Simulation summary

Task: estimate the RS-DDH result for rhombohedral KLaO₂ (space group R3m).
Answer: calculated smallest direct gap 6.420 eV

Q: What does HSE12s give for Hf4W (space group I4/m)?
A: The volume is 21.5 Å³/atom.

Task: estimate the HSE12+SOC result for trigonal Zn₈S₇Se (space group P3m1).
Answer: calculated band gap 2.99 eV

Task: estimate the r2SCAN+D3(BJ) result for LuHOSe (space group P21/m).
Answer: lowest optical phonon at the zone centre (negative if imaginary) 74.27 cm⁻¹, mean electronic relative permittivity 5.160 and long-wavelength refractive index (mean over directions) 2.272

Task: estimate the DFT (r2SCAN) result for half-Heusler ZrRhBi ((001)-plane biaxial strain: -1%).
Answer: energy relative to the unstrained cell 3.120 meV/atom and mean in-plane stress, positive in tension -2.302 GPa

Q: What does SevenNet-l3i5 (machine-learned potential) give for trigonal SrFe₂O₆ (space group P3̄1m) (remark: not the ground state)?
A: The elastic constant C44 is 34.27 GPa, the Poisson's ratio (Hill average) is 0.322, the longitudinal speed of sound in a polycrystal is 5.491 km/s, the transverse speed of sound in a polycrystal is 2.812 km/s and the elastic Debye temperature is 398.6 K.

Q: What does DFT (r2SCAN) give for hexagonal Mg₄IrPtAl₂ (space group P6̄m2)?
A: The lattice constant a is 4.325 Å, the lattice constant c is 8.686 Å, the density is 6.356 g/cm³ and the mean distance to the nearest neighbour is 2.676 Å.

Task: estimate the LAK result for tetragonal Hf₄PtZn (space group P4/mmm).
Answer: energy of formation -0.51 eV/atom